Calculated properties

We ran RPBE on rescaled r2SCAN geometries on a S interstitial (S_i) in tantalum(III) nitride (TaN) (P-62m) (S takes a site of N and pushes that atom out, under 1 bar each of H2S and H2, if no compound forms) (remark: not checked against measurements; the small cell strains the interstitial, raising its energy) and found that its log10 of the sulfur solubility (atoms per host atom) at 100 °C is -66.2, its log10 of the sulfur solubility (atoms per host atom) at 400 °C is -37.9 and its log10 of the sulfur solubility (atoms per host atom) at 800 °C is -24.6.

We ran RPBE on rescaled r2SCAN geometries on a S interstitial (S_i) in elemental tantalum (Ta) (P4_2/mnm) (under 1 bar each of H2S and H2, if no compound forms) (remark: not checked against measurements) and found that its log10 of the sulfur solubility (atoms per host atom) at 100 °C is -3.5, its log10 of the sulfur solubility (atoms per host atom) at 400 °C is -3.4 and its log10 of the sulfur solubility (atoms per host atom) at 800 °C is -3.3.